First-principles data

| crystal | space group | system | method | calculated bandgap [eV] |
|---|---|---|---|---|
| Cr4Ru | I4/m | (001)-plane biaxial strain: -1% | rVV10 | 0.0 |
| C2Hf3N2Ti | P4mm | - | HSE06 | 0.0 |